Computed values

A slab cut parallel to the (010) plane of MnNb (approximately 11 Å thick, {110} in cubic notation) was studied in RPBE (remark: doubtful), where its E_vac − E_F equals 4.24 eV. Within r2SCAN meta-GGA, a slab cut parallel to the (11-20) plane of scandium diboride (thickness ≈ 8 Å, Zr substituted for the outermost Sc) is found to have an E_vac − E_F of 3.86 eV. Within WC, the (10-11) surface of Hf2P2S [P-3m1] (12.4 Å film) is found to have an E_vac − E_F of 4.90 eV. Within GGA-PBE, a (010) film of BeNi3Al2 (about 12 Å thick ({110} on the underlying cubic axes)) is found to have an E_vac − E_F of 4.63 eV. The (100) face of tetrapalladium sulfide [No. 114] (7.8 Å slab) was studied in vdW-DF-cx, where its E_vac − E_F equals 5.00 eV. The (11-20) surface of BaTl2 [P63/mmc] (10.5 Å film) was studied in GGA-PBEsol, where its E_vac − E_F equals 3.57 eV. The (010) face of PtTiSi2 [No. 31] (10.9 Å slab) was studied in r2SCAN meta-GGA, where its E_vac − E_F equals 4.13 eV. Within GGA-PBEsol, the (110) face of TiHfN2 [No. 123] (6.6 Å slab) is found to have an E_vac − E_F of 2.50 eV. The (111) face of Cu3Au-type ZnPt3 (4.5 Å slab) was studied in GGA-PBEsol, where its E_vac − E_F equals 5.37 eV. Within r2SCAN meta-GGA, a slab cut parallel to the (001) plane of GaAu (thickness ≈ 9 Å, In substituted for the outermost Ga) (remark: doubtful) is found to have an E_vac − E_F of 4.24 eV. The (010) face of InAl5N6 [No. 12] (4.4 Å slab) was studied in GGA-PBEsol, where its E_vac − E_F equals 4.46 eV. The (100) face of umangite (Cu3Se2) (9.4 Å slab) was studied in GGA-PBEsol, where its E_vac − E_F equals 5.51 eV.